Q: What does transition-state theory on ωB97M-V//r²SCAN+rVV10 give for the reaction [C6H5N]H* + LaCp3 → [C6H5N]La(C5H5)2* + CpH (LaCp3 = tris(cyclopentadienyl)lanthanum) at a full inhibitor layer of aniline (bound by aniline + OH* → C6H6N* + H2O; 4.2 per nm²), less one molecule per cell, on amorphous HfO2 with 6.7 OH per nm² (1.19 nm² cell, gas at 10 Pa) (remark: not checked against measurements; one patch of a glass that a learned potential made; with estimated vibrations)?
A: The log₁₀ of the net reaction rate per surface site (s⁻¹) at 150 °C, side reactions ignored is -12.0, the log₁₀ of the net reaction rate per surface site (s⁻¹) at 250 °C, side reactions ignored is -9.9 and the log₁₀ of the net reaction rate per surface site (s⁻¹) at 350 °C, side reactions ignored is -8.7.